| crystal | space group | case | method | remark | result |
|---|---|---|---|---|---|
| Si | Fd-3m | Se_Si at a Lomer edge dislocation, Burgers vector 1/2⟨110⟩, line along ⟨110⟩, glide plane (001), core structure: 5/7 ring, one defect per 15.4 Å of line | r2SCAN | the crystal between the cell's cores is strongly sheared | shortest interatomic distance to Se at the core in charge state +1 2.37 Å; net atomic charge of Se at the dislocation core from Löwdin population analysis, charge state +1 0.02 e; Hirshfeld magnetic moment of Se at the dislocation core in charge state +1 0.05 μ_B; separation between the most favourable binding site and the centre of the dislocation core in charge state +1 5.0 Å; ΔV/V (Voronoi) of its most favorable site in the clean core (q = +1) 1.9 % |
| isolated Ni adatom on Cu(100) under 3% biaxial tensile strain | - | - | r2SCAN+rVV10 | not checked against measurements | hopping diffusion barrier E_hop along the lowest-barrier direction 0.748 eV; exchange diffusion barrier with a surface atom 0.505 eV |
| P_S in free-standing monolayer 2H-MoS2 under 4% biaxial tensile strain | - | - | rev-vdW-DF2 | a lower bound, as the guest's own compounds aren't counted; not checked against measurements | zero-charge formation energy under molybdenum-rich conditions, with phosphorus from black phosphorus 0.41 eV; zero-charge formation energy under sulfur-rich conditions, with phosphorus from black phosphorus 1.68 eV |
| reaction Ir(cod)(Cp)* + O* → Ir(cod)* + cyclo[CH(O)CHCHCHCH]* on Ir(211) | - | cod: 1,5-cyclooctadiene | r2SCAN+rVV10//rev-vdW-DF2 | this method puts whole depositions too far uphill; an adsorbate's ring lies on the surface, and has nearly left its metal | ΔE of reaction with adsorbates at infinite separation -1.14 eV |